Simulation summary

Tetrakis(dimethylamido)hafnium adsorbed on a full inhibitor layer of (dimethylamino)dimethyl(3,3,3-trifluoropropyl)silane (bound by SiMe2(C2H4CF3)(NMe2) + H* → SiC5H10F3* + C2H7N; 1.7 per nm²) on amorphous HfO2 with 6.7×10¹⁴ OH/cm² (in-plane cell area 1.19 nm²) was studied in r²SCAN+rVV10 (remark: one patch of a glass that a learned potential made), where its interatomic distance of the closest molecule–inhibitor hydrogen–hydrogen pair equals 2.17 Å, its vertical distance of the precursor's Hf above the undisturbed layer's highest heavy atom equals 1.2 Å and its adsorbate net charge from Bader analysis equals 0.03 e.
(cyclopentadienyl)tris(dimethylamido)hafnium adsorbed on a full inhibitor layer of octylphosphonic acid (bound by OctPO3H2 + NH2* → PC8H18O3* + NH3; 4.3 per nm²) on a-Si3N4 surface bearing 4.3 NH2 groups and 4.3 NH groups per nm² (in-plane cell area 1.16 nm²) was studied in r²SCAN+rVV10 (remark: one patch of a glass that a learned potential made; the slab has a lower form), where its interatomic distance of the closest molecule–inhibitor hydrogen–hydrogen pair equals 2.15 Å, its vertical distance of the precursor's Hf above the undisturbed layer's highest heavy atom equals 2.4 Å and its adsorbate net charge from Bader analysis equals 0.01 e.
Bis(2,4-dimethylpentadienyl)ruthenium adsorbed on a full inhibitor layer of butanethiol (bound by BuSH → C4H9S* + ½ H2; 6.1 per nm²) on bare Cu(111) surface (in-plane cell area 1.48 nm²) was studied in r²SCAN+rVV10, where its interatomic distance of the closest molecule–inhibitor hydrogen–hydrogen pair equals 2.12 Å, its vertical distance of the precursor's Ru above the undisturbed layer's highest heavy atom equals 4.2 Å and its adsorbate net charge from Bader analysis equals 0.01 e.
Within r²SCAN+rVV10, tetrakis(dimethylamido)zirconium adsorbed on a full inhibitor layer of aniline (bound by aniline → C6H6N* + ½ H2; 2.7 per nm²), less one molecule per cell, on bare W(110) surface (in-plane cell area 1.48 nm²) (remark: its electronic state is in doubt) is found to have an interatomic distance of the closest molecule–inhibitor hydrogen–hydrogen pair of 2.05 Å, a vertical distance of the precursor's Zr above the undisturbed layer's highest heavy atom of 3.4 Å and an adsorbate net charge from Bader analysis of -0.05 e.
Bis(ethylcyclopentadienyl)ruthenium adsorbed on a full inhibitor layer of aniline (bound by aniline + OH* → C6H6N* + H2O; 4.3 per nm²), less one molecule per cell, on amorphous InGaZnO4 with 6.9×10¹⁴ OH/cm² (in-plane cell area 1.16 nm²) was studied in r²SCAN+rVV10 (remark: crowded by its periodic images; one patch of a glass that a learned potential made; the slab has a lower form), where its interatomic distance of the closest molecule–inhibitor hydrogen–hydrogen pair equals 2.02 Å, its vertical distance of the precursor's Ru above the undisturbed layer's highest heavy atom equals 1.3 Å and its adsorbate net charge from Bader analysis equals 0.00 e.
Tetrakis(dimethylamido)hafnium adsorbed on a full inhibitor layer of butanethiol (bound by BuSH + OH* → C4H9S* + H2O; 5.5 per nm²), less one molecule per cell, on hydroxylated wurtzite ZnO(0001) (5.6 bridging OH/nm²) (in-plane cell area 1.44 nm²) was studied in r²SCAN+rVV10 (remark: the polar slab has an unscreened field), where its interatomic distance of the closest molecule–inhibitor hydrogen–hydrogen pair equals 2.16 Å, its vertical distance of the precursor's Hf above the undisturbed layer's highest heavy atom equals 2.6 Å and its adsorbate net charge from Bader analysis equals 0.03 e.
Within r²SCAN+rVV10, bis(cyclopentadienyl)dimethylhafnium adsorbed on a full inhibitor layer of butanethiol (bound by BuSH → C4H9S* + ½ H2; 5.7 per nm²), less one molecule per cell, on bare Ru(0001) (1.57 nm² cell) is found to have an interatomic distance of the closest molecule–inhibitor hydrogen–hydrogen pair of 2.14 Å, a vertical distance of the precursor's Hf above the undisturbed layer's highest heavy atom of 2.5 Å and an adsorbate net charge from Bader analysis of 0.00 e.
(cyclopentadienyl)indium adsorbed on a full inhibitor layer of butanethiol (bound by BuSH → C4H9S* + ½ H2; 5.9 per nm²), less one molecule per cell, on bare Mo(110) (1.54 nm² cell) was studied in r²SCAN+rVV10, where its interatomic distance of the closest molecule–inhibitor hydrogen–hydrogen pair equals 2.32 Å, its vertical distance of the precursor's In above the undisturbed layer's highest heavy atom equals 4.5 Å and its adsorbate net charge from Bader analysis equals 0.01 e.